Q: What does GGA-PBEsol give for the ZrPtGe(110) surface (space group F-43m) (6.5 Å thick layer)?
A: The work function φ is 4.1 eV.

Q: What does DFT-LDA give for the NiCoS₂(10-10) surface (space group P-3m1) (8.7 Å thick layer)?
A: The work function φ is 5.5 eV.

Q: What does GGA-PBE give for the HfWN₂(11-20) surface (space group P-6m2) (4.4 Å thick layer)?
A: The work function φ is 4.0 eV.

Measurements on PtSi (Pnma) find a work function of 5.4 eV (300 K).
Task: estimate the GGA-PBEsol result for the orthorhombic PtSi(001) surface (11.9 Å thick layer).
Answer: work function φ 4.8 eV